Simulation summary

crystal & space group & case & functional & remark & result \\
\hline
clean Si(001)-2×1, strained by +3.0% in its plane & - & reaction Sb (adatom) + Si (top layer) → Sb (top layer) + Si (adatom) (incorporation of an adatom), periodic cell with a 2.51 nm² cross section & rev-vdW-DF2//r2SCAN+rVV10 & not checked against measurements; a bare dimer is flat rather than buckled in some state; on this stretched face a flat dimer may be lower & incorporation energy (negative if favourable) -0.20 eV \\
GaAs & F4̄3m & 1/2[11̄0](111) slip, shuffle set, p = 10×10²⁰ cm⁻³ & HSE06 on r2SCAN geometries & not checked against measurements; the cell has little or no gap & unstable stacking fault energy γ_usf with relaxation only normal to the slip plane 1293 mJ/m² \\
Nb(110) at a terrace loading of 0.8 F/nm² & - & etch step *NbOF + *F → NbOF2(g) (the Nb is an adatom, and takes F from the terrace), lateral cell area of 1.23 nm² & rev-vdW-DF2//r2SCAN+rVV10 & not checked against measurements; a higher saddle may lie on the way; the open-shell product is less sure & effective barrier including desorption, defined as the largest rise from any state to a later state 4.44 eV \\
gaseous YMeCl2 & - & name: dichloro(methyl)yttrium & ωB97M-V//ωB97X-D3(BJ) & - & Y 5s weight in the excess-electron MO of the relaxed anion 42 %; Y 4d weight in the excess-electron MO of the relaxed anion 30 %; added-electron orbital character not attributable to occupied free-atom shells (geometry-optimized anion) 24 %; RMS orbital radius of the additional electron in the relaxed negative ion 2.3 Å \\
(0001)-cut slab of B4 (wurtzite, P63mc) GaN with 4 cationic layers and vacuum on both sides & - & (2×2) surface cell of 35 Å², F⁻ added to the positive face and H⁺ to the negative face, 3 of each & r2SCAN+rVV10 & not checked against measurements & surface stress fxx (x along the 6.37 Å cell edge, tensile > 0) 1.15 N/m; surface stress ⊥ 6.37 Å cell edge (+ tensile, − compressive) 1.13 N/m; absolute value of the shear surface stress τxy with x parallel to the 6.37 Å lattice vector 0.01 N/m \\
isolated Cu adatom on Mo(110) with 25% Zn in the top layer & - & - & DFT (PBEsol) & the same calculation in r2SCAN+rVV10 missed its lab check on metal adatoms; the added element's arrangement is assumed & atomic adsorption energy with respect to the isolated atom (negative means binding) -3.653 eV \\
monoclinic HfO2 & P21/c & S on O's site, on the O site with 3 Hf neighbours at a mean 2.08 Å, net spin 1 μB at charge +3 and 0 μB at charge +2 & DD-r2SCAN & it has rearranged away from the named sites; one charge is never the lowest (negative U); the host also self-traps holes; such barriers missed their lab check, and real ones can be far lower & Marcus hole-capture barrier, q = +2 0.00 eV \\
one Re atom on a free-standing pristine WS₂ monolayer with the trigonal prismatic 1H structure & - & - & RPBE on r2SCAN+rVV10 geometries & the same calculation in r2SCAN+rVV10 missed its lab check; a second code binds it more weakly & energy of the transition state for crossing the sheet, with the free atom as zero 2.17 eV \\
gas-phase reaction Si(CH3)3(NHSi(CH3)3) + cyclo[CH2SiH2CH2SiH2] → Si(CH3)3(CH2SiH2CH2SiH2NHSi(CH3)3) & - & second reactant: a molecular model of a carbosilane ring of two Si; surface modeled: a low-k organosilicate & transition-state theory with Eckart tunneling on PW6B95-D3(BJ)//ωB97X-D3(BJ) & not checked against measurements & common logarithm of the high-pressure limiting rate coefficient in cm³ molecule⁻¹ s⁻¹ at 100 °C -38.9; common logarithm of the high-pressure limiting rate coefficient in cm³ molecule⁻¹ s⁻¹ at 200 °C -34.3; common logarithm of the high-pressure limiting rate coefficient in cm³ molecule⁻¹ s⁻¹ at 300 °C -31.2; common logarithm of the high-pressure limiting rate coefficient in cm³ molecule⁻¹ s⁻¹ at 400 °C -29.1 \\
hydroxylated (1̄11) surface of monoclinic ZrO₂, with 4.5 bridging OH groups per nm² & - & reaction C4H10O3P* + H2 → BuPO3H2 + H* at a full inhibitor layer of butylphosphonic acid (bound by BuPO3H2 + OH* → PC4H10O3* + H2O; 4.5 per nm²), lateral cell area: 1.33 nm² & HSE06-D3(BJ)//r2SCAN+rVV10 & r2SCAN+rVV10 missed its lab check on layers' densities and losses; an unconfirmed saddle; the reference surface relaxed to a lower form; the saddle may be that of another motion & activation barrier relative to the adsorbed state 2.76 eV; transition-state energy relative to the separated reactants 2.69 eV \\
underdense amorphous InGaZnO₄ of density 5.24 g/cm³ & - & Zn atom (bonded to 4 O; 3.62 Å from the defect) at an O vacancy (charge 0; the missing O was bonded to 1 In, 1 Ga and 1 Zn; nearest metals In at 1.4 Å, Ga at 1.4 Å, Zn at 2.6 Å, Zn at 3.4 Å and Zn at 3.5 Å) & HSE06 on r2SCAN geometries & such values missed their lab check; a learned potential made the glass & QCC C_Q for Zn-67 38.6 MHz \\
amorphous-phase In₂O₃ & - & O atom (of a hydroxyl; neighbours In at 2.18 Å (which has 6 O), In at 2.23 Å (5 O), In at 2.36 Å (6 O); H at 0.984 Å; 0.98 Å from the defect) at interstitial H (charge +1; as a hydroxyl; nearest metals In at 2.5 Å, In at 2.6 Å, In at 2.9 Å, In at 3.1 Å and In at 3.3 Å) & r2SCAN with half a core hole & such values missed their lab check; a learned potential made the glass; the structure isn't a minimum in HSE06 & chemical shift of the O K absorption edge onset vs. the same atom with the defect absent 2.14 eV; O K-edge XAS centroid shift vs. the same atom in the defect-free structure 1.24 eV \\
BaAg₂ & P6/mmm & - & DFT (r2SCAN) & - & lattice constant a 4.855 Å; c-axis length 4.377 Å \\
vapor-phase conversion of Ta(CH₃)₃Cl₂ and AlH₃ into TaH(CH₃)₂Cl₂ and AlH₂(CH₃) by exchange of ligands & - & - & ωB97X-D3(BJ) & - & R_Ta–C (reacting bond in reactant 1) 2.14 Å; Mayer bond index for the Ta-C bond that reacts in the first reactant 1.10; Hirshfeld stockholder charge of the first reactant's tantalum atom 0.68 e; Al–H bond length (reacting bond, second reactant) 1.59 Å; BO_Mayer(Al–H) of the reacting bond in reactant 2 0.95; Hirshfeld (stockholder) charge of aluminum in the second reactant 0.49 e \\
c-Si & - & substitutional titanium dopant (Ti_Si), electrically neutral, 1x10^20 defects/cc & PBEsol (partly with r2SCAN force constants) + T-matrix and Boltzmann transport & the same calculation in r2SCAN missed its lab check; from a small supercell, whose images affect the defect strongly & phonon thermal conductivity at 300 K with the defect's mass mismatch but unchanged force constants 112 W/(m·K); lattice thermal conductivity at 300 K with defect scattering from force-constant changes only 59.9 W/(m·K) \\
gas-phase dissociative attachment (e + Sc(NH₂)₃ → NH₂⁻ + Sc(NH₂)₂) & - & - & PBE0-D3(BJ)//ωB97X-D3(BJ) & not checked against measurements & thermodynamic energy threshold E_thr at 0 K 3.68 eV \\